pristine NiSi(010) in the Pnma setting with b as the smallest lattice parameter, surface Ni atom (bonded to H and 5 Si, and to Si of the adsorbate; 0.2 Å above the adsorbate-free surface's top heavy atom) beside intact adsorbed SiH4, coverage 0.89 per nm² | PBEsol ΔSCF on r2SCAN+rVV10 geometries (remark: its lab check passed, but had no case like this; the thin slab distorts; the surface is metastable, as it has a lower form; at best metastable, as a reacted form is lower) | ΔBE(Ni 2p3/2) vs. the substrate peak -0.46 eV